## FeAuF6 [#2]
HSE06 results
net moment: 0.62 μB per atom

## PuSb [Fm-3m], (001) surface, 9.2 Å film
PBEsol results
net moment: 2.52 μB per atom

## Ru5Fe3Ir [#44]
r2SCAN results
net moment: 0.83 μB per atom

## EuFe2Si2 [I4/mmm]
PBEsol results
remark: doubtful
net moment: 1.16 μB per atom

## RuIr4Co3 [P4/mmm]
r²SCAN+rVV10 results
net moment: 0.93 μB per atom

## double perovskite IrLa2MgO6(010) surface, 8.4 Å film
PBEsol results
net moment: 0.10 μB per atom

## CoFe2Mn2(10-11) surface [#166], 8.4 Å film
PBEsol results
remark: doubtful
net moment: 0.83 μB per atom

## iron(II) fluoride [#12]
WC results
remark: not the ground state
net moment: 1.33 μB per atom
expt.: FeF2 (amorphous): saturation moment per atom = 1.3 μB (film, approximate; saturated at high field, below 21 K, magnetization)

## USeTe [Pnma], (110) surface, 5.5 Å film
LDA results
net moment: 0.65 μB per atom

## Pd4PtCu3Fe [#42]
PBEsol results
net moment: 0.47 μB per atom

## CrSb3S8 [#166], freestanding sheet, 2 layers
r2SCAN results
net moment: 0.14 μB per atom

## MnCaOS(100) surface [#36], 9.4 Å film
HISS results
remark: not the ground state
net moment: 1.25 μB per atom

## WHfMn2O8 [#65]
PBEsol results
remark: not the ground state
net moment: 0.67 μB per atom

## FeLiCl4 [#82]
HSE06 results
net moment: 0.83 μB per atom

## NiPdCo6(11-20) surface [#156], 6.3 Å film
BEEF-vdW results
net moment: 1.46 μB per atom

## CoNiCu [P4mm], (110) surface, 6.9 Å film
LDA results
net moment: 0.79 μB per atom